First-principles data

Calculations on an ultrathin sheet of Nb$_2$O$_5$ (niobium oxide) (space group P2$_1$/m) (number of layers: 2) with PBE+D3(BJ) yield a mean NN distance of 1.841 angstrom, an out-of-plane distance between the outermost atoms of 14.71 angstrom and an avg. interlayer spacing of 7.106 angstrom.
Calculations on the MnP-type PdSn(001) surface (9.4-Å-thick slab) with DFT (PBEsol) yield a mean NN distance of 2.657 angstrom, a z$_{max}$ − z$_{min}$ of the slab's atomic positions of 8.166 angstrom and a shortest interatomic contact of 2.651 angstrom.